ordered Hf0.5Zr0.5O2 in Pc, H in an interstitial position next to a W-on-Hf substitution (H_i–W_Hf), polar orthorhombic phase, Hf and Zr in alternate (001) planes, charge -2, spin 1/2, about C1 symmetry, nucleus: Zr with 7 O at 2.03 to 2.35 Å, 3.76 Å from the atom with the most spin by HSE06 hybrid DFT (remark: hardly checked against measurements for such a metal; the isotropic part is numerically unsure by about 3 MHz; the isotropic part lacks core polarization) → A(⁹¹Zr) principal value (smallest in magnitude) -7.21 MHz, A(⁹¹Zr) principal value (middle in magnitude) -7.43 MHz, largest-magnitude principal value of the ⁹¹Zr hyperfine tensor -9.36 MHz